Calculated properties

[B3LYP-D4/C-PCM with no outer waters] [Cr(HPO4)(H2O)5]+ in water, octahedral, quartet, ligand bound by 1 phosphoryl O, protonated at phosphoryl O; ligand, in any protonation state: phosphate: bond length from Cr to the ligand's phosphoryl O = 1.901 Å, shortest Cr–O(aqua) bond length = 2.001 Å, length of the longest chromium–water bond = 2.039 Å
[ωB97M-V//ωB97X-D3(BJ)] gaseous BH(NEtMe), name: (ethylmethylamido)hydridoboron (remark: the ion is at best metastable): B 2p component of the MO hosting the attached electron after geometry relaxation of the anion = 64 %, B 2s component of the MO hosting the attached electron after geometry relaxation of the anion = 22 %, excess-electron orbital weight outside the occupied free-atom shells (relaxed anion) = 6 %, rms radius of the added electron's orbital at the anion equilibrium geometry = 1.9 Å
[rev-vdW-DF2//r2SCAN+rVV10] clean (110) facet of W, reaction HfCp(NMe2)3 → Hf(C5H5)(NMe2)2* + NMe2* (HfCp(NMe2)3 = (cyclopentadienyl)tris(dimethylamido)hafnium), A = 1.13 nm² per cell (remark: r2SCAN+rVV10 missed its lab check on barriers; crowded by its periodic images): apparent activation energy relative to the separated reactants = -2.38 eV
[LAK on r2SCAN geometries] amorphous indium gallium zinc oxide with an atomic ratio of In:Ga:Zn = 5:1:3, O atom (bonded to 4 In; 3.62 Å from the defect) at an O vacancy holding one H (charge -1; as H on metal; the missing O was bonded to 3 In and 1 Zn; nearest metals In at 1.7 Å, Zn at 2.1 Å, In at 2.5 Å, In at 2.6 Å and In at 3.4 Å) (remark: such values missed their lab check; a learned potential made the glass; it may ionize in a larger cell; metals trap two of the electrons, and in HSE06 such forms are almost never as stable as charge +1): ¹⁷O quadrupolar coupling constant C_Q = 1.11 MHz
[transition-state theory on rev-vdW-DF2//r2SCAN+rVV10] α-cristobalite SiO2(101) with 4.9 single silanols per nm², reaction Hf-O-H* + SiCl4 → Hf-O-SiCl3* + HCl (next cycle's ligand exchange; following O-H* + HfCl4 → O-HfCl3* + HCl and then O-HfCl3* + H2O → O-HfCl2(OH)* + HCl and then O-HfCl2(OH)* + H2O → O-HfCl(OH)2* + HCl and then O-HfCl(OH)2* + H2O → O-Hf(OH)3* + HCl; the grafted Hf is bonded to one O and one OH of the surface), 1.63 nm² cell (remark: r2SCAN+rVV10 missed its lab check on barriers): log10 of the number of barrier crossings per second per free site from the gas at 1 Torr, 100 °C = 1.2, log10 of the number of barrier crossings per second per free site from the gas at 1 Torr, 200 °C = 1.1, log10 of the number of barrier crossings per second per free site from the gas at 1 Torr, 300 °C = 1.1, log10 of the number of barrier crossings per second per free site from the gas at 1 Torr, 400 °C = 1.1, base-10 logarithm of the rate constant (s⁻¹) at 100 °C, with an intermediate as the initial state = 1.4, base-10 logarithm of the rate constant (s⁻¹) at 200 °C, with an intermediate as the initial state = 3.7
[r2SCAN+rVV10] 1,2,4-triazole adsorbed on β-Si3N4(0001) with 6.0 F and 6.0 NH per nm², molecular adsorption, coverage 0.67 nm⁻²: substrate deformation energy E_def,sub = 0.05 eV, adsorbate strain energy (distortion/interaction analysis) = 0.01 eV, interaction energy between the distorted adsorbate and distorted surface = -0.63 eV, ΔE_c,nl on adsorption (nonlocal dispersion term) = -0.24 eV
[RPBE//rev-vdW-DF2] reaction Ni(tmeda)Cl2* → Ni(CH3N(CH2)CH2CH2N(CH3)CH3)Cl2* + H* on Al/Ni-terminated NiAl(110), tmeda: tetramethylethylenediamine (remark: may be bound too weakly, as this method favours another spin; the barrier may be too low, as DFT didn't follow the whole path): forward activation barrier from the adsorbed reactant = 1.69 eV, TS energy vs. gas-phase reactant = 1.60 eV
[transition-state theory on CCSD(T)//PBE0-D3(BJ)] gas-phase reaction Sc(NHMe)3 → ScH(NHMe)2 + HN=CH2 (remark: not checked against measurements; the saddle lies below the separated products): base-10 logarithm of the high-pressure limiting rate constant (in s⁻¹) at 200 °C = -5.1, base-10 logarithm of the high-pressure limiting rate constant (in s⁻¹) at 300 °C = -1.0, base-10 logarithm of the high-pressure limiting rate constant (in s⁻¹) at 400 °C = 1.9
[DFT (r2SCAN)] wurtzite beryllium oxide [P63mc], Mo_Be defect (remark: this charge state isn't settled): Bader charge of the Mo atom in charge state +1 = 1.74 e, Bader charge of the Mo atom in charge state 0 = 1.24 e, Bader charge of the Mo atom in charge state -4 = -1.31 e
[LAK on r2SCAN geometries] low-density amorphous InGaZnO4 (5.53 g/cm³), In atom (bonded to 6 O at 2.11 to 2.34 Å), defect-free quenched configuration #8 (remark: such values missed their lab check, which had only other elements; a learned potential made the glass; the sign means little, as η is near 1): indium-115 quadrupolar coupling C_Q = -202 MHz
[r2SCAN+rVV10] Si(100)-(2×1):OH,H with one OH and one H per dimer and the OH groups aligned along one side of the row, reaction O-H* + O-MoO2Cl* → (O)2MoO2* + HCl (later ligand exchange; following O-H* + MoO2Cl2 → O-MoO2Cl* + HCl; the grafted Mo is bonded to one O of the surface), A = 1.18 nm² per surface cell: E_ZPE(TS) − E_ZPE(initial state) = -0.13 eV, ZPE(separated products) − ZPE(initial state) = -0.12 eV
[harmonic transition-state theory on optB88-vdW//rev-vdW-DF2] Mo(CH3)Cl2* → MoCl2* + CH3* on Mo(110) (remark: the same calculation in rev-vdW-DF2 missed its lab check on barriers): log10 of the forward rate constant in s⁻¹ at 200 °C = 12.4, log10 of the forward rate constant in s⁻¹ at 300 °C = 12.4, log10 of the forward rate constant in s⁻¹ at 400 °C = 12.5, log10 of the reverse rate constant in s⁻¹ at 300 °C, per site at unit coverages = 5.5
[PBE0-D3(BJ)//ωB97X-D3(BJ)] insertion BCl3(g) + SiH2(g) → BCl2SiH2Cl(g): enthalpy change from reactants to products at 298 K = -240.4 kJ/mol
[r2SCAN with HSE06 band edges] beta-Ga2O3 [C2/m], Fe on Ga's site, on the 4i site with 6 O neighbours at a mean 2.00 Å, with the pure elements as reservoirs (remark: not checked against measurements): formation energy (E_F = E_g/2) = 1.26 eV, stable charge state q at midgap E_F = 0.00 e
[r2SCAN molecular dynamics] alumina, Al primary knock-on atom (PKA), corundum phase, site bonded to 6 oxygen atoms, 190-atom box at 0 K, one simulation with 81 eV transferred to the atom, knock-on in the [1 -0.12 -0.88 -0.05] direction, 38° from head-on with a bonded neighbor, initial line of flight missing the aluminum atom 2.7 Å ahead by 0.8 Å: recoil atom kinetic energy after 407.78 fs = 0.02 eV
[DFT (LDA)] (Y, Sc)-codoped HfO2 in the antipolar Pbca structure (6.25% and 6.25% cation substitution, respectively, with compensating vacancies at 3.12% of O sites), cell and ions relaxed to zero stress, single Hf28Y2Sc2O62 SQS cell (remark: not checked against measurements): shortest axis of the pseudocubic unit cell = 4.980 Å, intermediate pseudocubic lattice constant = 5.045 Å, maximum pseudocubic lattice parameter = 5.172 Å